Calculated properties

| compound | space group | functional | net magnetic moment μ [Bohr magnetons per atom] |
|---|---|---|---|
| orthorhombic NaLi₄CuN₂ | Imm2, No. 44 | DFT-r2SCAN | 0.00 |
| monoclinic CoSiP₃ | P2₁, No. 4 | DFT-r2SCAN | 0.00 |
| rhombohedral La₂Rh₃Ga | R-3m, No. 166 | DFT-r2SCAN | 0.00 |
| monoclinic La₃B₂N₃ | P2/m, No. 10 | DFT-PBEsol | 0.00 |